DFT results

Task: estimate the PBEsol result for BaB$_{2}$SiO$_{6}$ [R$\bar{3}$].
Answer: K$_{0}$ 129 GPa

Task: estimate the PET-OMat-S (machine-learned potential) result for Ag2SnSTeSe [Cc].
Answer: K$_{0}$ 40 GPa